DFT results

Calculations on tetragonal Dy1 O4 V2 (No. 109) with r2SCAN+U (remark: 4f levels left out) yield a calculated band gap of 0.70 eV.
Calculations on monoclinic Ge1 Mo1 O4 (No. 9) with r²SCAN yield a volume per atom of 10.2 Å3/atom.
Calculations on the (130) facet of tetragonal Os1 Si1 Ta2 (No. 86) with r²SCAN yield an electron work function of 4.36 eV.
Calculations on Li2AuSiO4 (C2/c) with HSE06 yield a calculated band gap of 2.03 eV.
With r²SCAN, we obtain for rhombohedral Ir1 O12 Tl6 (No. 148) a modulus of rigidity of 43 GPa and a Young's modulus E of 117 GPa.
Calculations on La2PtO5 (P21) with r²SCAN yield an enthalpy of formation of -2.61 eV atom⁻¹.
Calculations on Sr2Sc2B4O11 (P-1) with DD-r2SCANH with spin-orbit coupling yield a calculated band gap of 7.48 eV.
Calculations on triclinic Ge1 O2 Ti2 (No. 1) with r²SCAN yield a volume per atom of 12.2 Å3/atom.
Calculations on triclinic MgCO3·5H2O (No. 2) with r2SCAN+rVV10 yield a modulus of rigidity of 15.9 GPa and a Young's modulus E of 39.6 GPa.
Calculations on Mn2FeMoO6 (Pna21) with r2SCAN+U yield an enthalpy of formation of -1.93 eV atom⁻¹.
Calculations on monoclinic Ga1 O3 V1 (No. 12) with r2SCAN+U yield an enthalpy of formation of -2.34 eV atom⁻¹.
With r²SCAN, we obtain for orthorhombic Fe13 Mn3 (No. 38) a highest magnetic moment on any atom of 3.53 μ_B, a μ_0M_s of 2.21 T, an absolute DOS spin polarization at E_F of 47 % and an energetic preference for ferromagnetism over the lowest-lying alternative ordering of -9 meV per magnetic atom.
With G0W0@r2SCAN, before the exciton, we obtain for perovskite lanthanum indate a calculated fundamental gap from G0W0 without electron–hole interaction of 4.73 eV.
Calculations on hexagonal Cr1 Lu3 Pr3 Sb1 Te1 (No. 189) with r2SCAN+DMFT at 600 K with a fixed double counting (remark: 4f levels left out) yield a magnetic-ion character at the poorer band edge in DMFT, set to 0 if gapless or if a wide band determines the gap of 0.00 %.
Calculations on the (01-12) facet of rhombohedral Bi1 Nb1 O6 Re1 (No. 146) with r²SCAN (remark: perhaps lowered by a distortion) yield a specific surface energy of 1.01 J/m2.
Calculations on orthorhombic Mn4 Ni1 Si5 (No. 19) with r²SCAN yield a volume per atom of 11.6 Å3/atom.
With r2SCAN+rVV10, we obtain for trigonal Al1 B1 Co1 Cr1 Se6 (No. 162) a volume per atom of 18.5 Å3/atom.
Calculations on orthorhombic Co1 O6 Sc2 Zr1 (No. 33) with r2SCAN+U yield a highest magnetic moment on any atom of 2.47 μ_B, a μ_0M_s of 0.00 T and an energetic preference for ferromagnetism over the lowest-lying alternative ordering of -18 meV per magnetic atom.
With r²SCAN, we obtain for marcasite LiO2 (Pnnm) a density ρ of 2.40 g/cc, a ΔE vs. competing phases of 42 meV per atom and a cohesive energy per atom of 3.39 eV atom⁻¹.
Calculations on orthorhombic lanthanum dititanate (No. 36) with r²SCAN yield a density ρ of 5.78 g/cc, a ΔE vs. competing phases of 7 meV per atom and a cohesive energy per atom of 7.01 eV atom⁻¹. Experimentally, La2Ti2O7 (P21) has a density of 5.6 g/cm³.
Calculations on orthorhombic Cs2 Sb2 Si1 (No. 72) with r²SCAN yield a modulus of rigidity of 6 GPa and a Young's modulus E of 15 GPa.
With r2SCAN+rVV10, we obtain for trigonal Au1 Bi1 In2 (No. 164) an enthalpy of formation of -0.19 eV atom⁻¹.
With r2SCAN+U, we obtain for rhombohedral nickel stannate (NiSnO3) (No. 161) a modulus of rigidity of 93 GPa and a Young's modulus E of 241 GPa.
With r2SCAN+rVV10, we obtain for rhombohedral Cd1 In1 Sb1 Te1 (No. 160) a modulus of rigidity of 18 GPa and a Young's modulus E of 47 GPa.